We ran r²SCAN on the 14 O atoms (those within 4 Å of the defect) at an O vacancy holding two H (charge 0; as two H on metals; the missing O was bonded to 1 In, 1 Ga and 2 Zn; nearest metals Ga at 1.8 Å, Zn at 2.1 Å, In at 2.4 Å, Zn at 2.6 Å and Ga at 3.3 Å) in amorphous 1:1:4 indium-gallium-zinc oxide (remark: not checked against measurements; a learned potential made the glass) and found that its mean initial-state O 1s binding-energy shift (relative to the same atoms without the defect) is -0.01 eV.